crystal & space group & system & functional & remark & result \\
\hline
Ir$_{3}$O$_{8}$Ru & Immm, orthorhombic & neutral Ru vacancy (V$_{\mathrm{Ru}}$), ruthenium-rich environment & DFT-r2SCAN & - & unrelaxed E$_{form}$ 5.61 eV \\
B$_{2}$Nb$_{2}$Os & P4/mnc, tetragonal & neutral Nb vacancy (V$_{\mathrm{Nb}}$), niobium-rich environment & DFT-r2SCAN & - & unrelaxed E$_{form}$ 3.78 eV; net magnetic moment change Δμ 0.0 μB \\
shandite-type In$_{2}$Rh$_{3}$S$_{2}$ & - & neutral In vacancy (V$_{\mathrm{In}}$), Wyckoff position 3b (0, 0, 0.5), in the In-rich limit & DFT-r2SCAN & - & unrelaxed E$_{form}$ 2.93 eV; net magnetic moment change Δμ 0.0 μB \\
Al$_{2}$GeS & I$\bar{4}$2d, tetragonal & neutral S vacancy (V$_{\mathrm{S}}$), sulfur-rich environment & DFT-r2SCAN & - & unrelaxed E$_{form}$ 4.54 eV; net magnetic moment change Δμ 0.0 μB \\
Al$_{3}$Ru$_{2}$ & I4/mmm, tetragonal & neutral Al vacancy (V$_{\mathrm{Al}}$), Wyckoff position 4e at (0, 0, 0.19), Al-rich limit & DFT-r2SCAN & - & unrelaxed E$_{form}$ 3.70 eV; net magnetic moment change Δμ 0.0 μB \\
wolframite-type GaNbO$_{4}$ & - & neutral Ga vacancy (V$_{\mathrm{Ga}}$), gallium-rich environment & DFT-r2SCAN & - & unrelaxed E$_{form}$ 11.58 eV; net magnetic moment change Δμ 1 μB \\
AlCo$_{2}$Mn & Fm$\bar{3}$m, cubic & neutral Mn vacancy (V$_{\mathrm{Mn}}$), manganese-rich environment & DFT-r2SCAN & ends as Co on Mn's site beside a vacancy of Co & unrelaxed E$_{form}$ 3.49 eV; net magnetic moment change Δμ 3.1 μB \\
CdMgP$_{4}$Si$_{2}$ & I$\bar{4}$, tetragonal & neutral P vacancy (V$_{\mathrm{P}}$), phosphorus-rich environment & DFT-r2SCAN & - & unrelaxed E$_{form}$ 3.45 eV; net magnetic moment change Δμ 1 μB \\
P$_{2}$Se$_{6}$Sr$_{2}$ & P2$_{1}$/c, monoclinic & neutral Sr vacancy (V$_{\mathrm{Sr}}$), strontium-rich environment & r²SCAN+rVV10 & - & unrelaxed E$_{form}$ 7.67 eV; net magnetic moment change Δμ 1.9 μB \\
As$_{4}$Hg$_{2}$SiSn & I$\bar{4}$, tetragonal & neutral Hg vacancy (V$_{\mathrm{Hg}}$), under Hg-rich growth conditions, 2a site at x = 0, y = 0, z = 0 & r²SCAN+rVV10 & - & unrelaxed E$_{form}$ 2.23 eV; net magnetic moment change Δμ 0.0 μB \\
LaPd$_{2}$Si$_{2}$ & I4/mmm, tetragonal & neutral Si vacancy (V$_{\mathrm{Si}}$), silicon-rich environment & DFT-r2SCAN & - & unrelaxed E$_{form}$ 2.40 eV; net magnetic moment change Δμ 0.0 μB \\
La$_{6}$P$_{2}$SSe$_{3}$ & C2/m, monoclinic & neutral S vacancy (V$_{\mathrm{S}}$), sulfur-rich environment & r²SCAN+rVV10 & - & unrelaxed E$_{form}$ 5.66 eV \\